Computed values

At the r2SCAN level, TiNbCN [R3m] shows an ab-plane electron-phonon resistivity at 300 K of 19.66 uOhm cm, a c-axis ρ_e-ph at 300 K of 33.80 uOhm cm, an EPC constant λ of 0.734 and an electronic mean free path at T = 300 K of 3.838 nm. At the PBEsol level, TiWAlC [P6₃mc] (on the lattice of TiWRuC) shows an ab-plane electron-phonon resistivity at 300 K of 14.50 uOhm cm, a c-axis ρ_e-ph at 300 K of 72.27 uOhm cm, an EPC constant λ of 0.349 and an electronic mean free path at T = 300 K of 8.005 nm.